- F at a three-coordinated site next to Ti in the polar phase of HfO2 (Δμ(O) = −2 eV): our DFT code (r²SCAN, Freysoldt) (remark: Fermi level 2 eV below the conduction edge) defect formation energy 0.737 eV
- Y2O3 with 4-fold coordinated fluorine next to titanium and magnesium for Δμ(O) = −4 eV: our DFT code (r²SCAN, Freysoldt) (remark: Fermi level 2 eV below the conduction edge) defect formation energy -0.796 eV
- threefold vacancy beside Mg in ZrO2 at Δμ(O) = −4.5 eV: VASP (HSE06 single points, Freysoldt) (remark: Fermi level 2 eV below the conduction edge) defect formation energy 1.92 eV